[HSE06] 3C-SiC (space group F-43m), Al on Si's site next to B on Si's site, 3C polytype, charge -1, spin 1/2, about Cs symmetry, nucleus: C with 4 Si at 1.88 to 1.89 Å, 2.97 Å from the atom with the most spin, mean of 2 alike: A(¹³C) principal value (smallest in magnitude) = 2.45 MHz, ¹³C hyperfine tensor eigenvalue with the second-largest absolute value = 2.82 MHz, largest-magnitude principal component of the carbon-13 HFC tensor = 15.9 MHz, core spin-polarisation contribution to the ¹³C Fermi contact term = -4.83 MHz
[a mean-field microkinetic model on optB88-vdW//rev-vdW-DF2 (worse than guessing on published processes)] thermal ALD of Ni on Ni(111) from Ni(tmeda)Cl2, then AlH3(N(CH3)3), doses: 10 Pa for 2 s then 100 Pa for 10 s, with 5 s purges, tmeda: tetramethylethylenediamine (remark: this model missed its lab check; the model has no sink for the precursor's carbon, so any that stays limits growth; the cycles deposit an excess of the co-reactant's metal, off the film's composition, with solid AlN favoured; the co-reactant alone keeps depositing its own metal; the outcome rests on a by-product's vapour pressure, which is very unsure): net Ni deposition per ALD cycle at 200 °C = 0.76 atoms/nm²
[DD-PBE0 on HSE06 geometries] cubic Y2O3, substitutional F on the O site paired with substitutional Zr on the Y site, charge +1, spin 1/2, on the Y site with 6 O at a mean 2.28 Å, about C1 symmetry, nucleus: Zr with 5 O at 2.06 to 2.25 Å, part of the defect and with the most spin (remark: hardly checked against measurements for such a metal; much of the isotropic part may be the PAW potential's error; the isotropic part is numerically unsure by about 3 MHz; the orbital term is left out, and may be large; the isotropic part lacks core polarization): ⁹¹Zr Fermi contact term A_iso = -192 MHz
[r²SCAN] ZrO2 (space group P42/nmc), Hf on Zr's site (remark: this charge state isn't settled): Bader charge on Hf for defect charge state q = +2 = 2.74 e
[r²SCAN] InP (F-43m) with B replacing 3.12% of the In atoms (6.1×10²⁰ cm⁻³), periodic array of neutral dopants, at the undoped r2SCAN+rVV10 lattice (remark: not checked against measurements): mean normal strain (ε_xx + ε_yy + ε_zz)/3 on freeing the cell = -0.715 %, fractional lattice constant change divided by dopant number density = -11.66 Å^3, calculated band gap change due to dopant-induced lattice strain alone = 0.125 eV
[r²SCAN+rVV10 on r²SCAN geometries] interstitial Mo in amorphous Ge2As3Se5, charge 0, mean over cells' lowest sites (remark: not checked against measurements; a learned potential made the glass; the guest binds to a flaw of the glass in some cells): solution energy referenced to bulk Mo = 0.14 eV, solution energy referenced to the isolated Mo atom = -5.85 eV
[PBEsol on r²SCAN+rVV10 geometries] perovskite BaTiO3 with 1 La and 1 Na both substituting for Ba per 8 formula units, lowest arrangement found, stress-free, space group Cm, pseudocubic axes a ≤ b ≤ c (remark: not checked against measurements): mean Born effective charge Z*_aa of O = -3.12 e, mean Born effective charge Z*_bb of O = -3.05 e, mean oxygen Born dynamical charge along c = -3.05 e
[HSE06] cubic diamond (C), Sn-vacancy complex, in its lowest form at each charge: (0/−1) CTL above the VBM = 2.30 eV, pressure coefficient of the (0/-1) charge transition level with respect to the valence band edge = 3 meV/GPa, pressure coefficient of the (0/-1) transition level relative to the conduction band, as depth below the CBM = 3 meV/GPa
[r²SCAN] MoC (space group P-6m2), substitutional Ga on the Mo site (remark: not checked against measurements): solution energy of Ga relative to bulk Ga and bulk Mo = 4.26 eV
[TASK on r²SCAN geometries] SiGe (space group F-43m) doped with Be to 1.5×10²¹ cm⁻³ (6.25% substitution of Si), ordered alloy, periodic array of neutral dopants, at the undoped r2SCAN lattice, no spin-orbit coupling (remark: the same calculation in HSE06 missed its lab check): hole optical mass = 0.368 m₀, intraband plasma frequency = 3.31 eV
[RPBE at r²SCAN's lattice] rhombohedral LaAlO3 (space group R-3c), substitutional F on the O site paired with the H interstitial, charge 0, C1 symmetry, local vibrational mode: the 2nd highest of 3: harmonic frequency calculated in the 80-atom host supercell with one k-point = 1356 cm⁻¹
[r²SCAN] Si (space group Fd-3m), Mg on Si's site at the perfect 60° dislocation, Burgers vector 1/2⟨110⟩, line along ⟨110⟩, glide plane (111), core structure: glide set, with a 5/7 ring and its core atoms paired along the line, one defect per 15.4 Å of line (remark: not checked against measurements): (+1/0) transition level above the bulk valence band maximum for the defect in bulk material = 0.08 eV, (0/-1) transition level above the bulk valence band maximum for the defect in bulk material = 0.28 eV, (-1/-2) transition level above the bulk valence band maximum for the defect in bulk material = 0.60 eV
[ωB97M-V//ωB97X-D3(BJ)] gas-phase ion-pair formation e⁻ + Co(EtCp)(OH) → Co(EtCp)⁺ + OH⁻ + e⁻ (remark: not checked against measurements): thermochemical threshold E_th(0 K) = 9.04 eV
[r²SCAN on r²SCAN+rVV10 geometries] pristine monoclinic HfO2(-111), Mo atom (bonded to O and 4 Cl, and to O of the surface) of intact adsorbed MoOCl4, coverage 0.76 per nm²: Bader atomic charge q(Mo) in the electronic ground state = 2.50 e
[HISS] interstitial H near the interface of amorphous HfO2 on monolayer MoS2, 0.4 Å into the monolayer MoS2 from interface 2, bonded to 1 O at charge +1, bonded to 1 Hf at charge -1 (remark: one site in one model; the same calculation in HSE06 missed its lab check): defect effective U parameter centered on charge state 0 = -2.35 eV
[RPBE ΔSCF on r²SCAN+rVV10 geometries] pristine W(110), C atom (bonded to 3 H and N, and to W of the surface) of intact adsorbed Ta(NMe2)5, coverage 0.88 per nm² (remark: not checked against measurements; partly dissociated, with a bond stretched by over 18%; at best metastable, as a reacted form is lower): C 1s BE shift (adsorbate-free surface WF added, ref. C bonded to 3 H and N in PDMAT gas) = -0.63 eV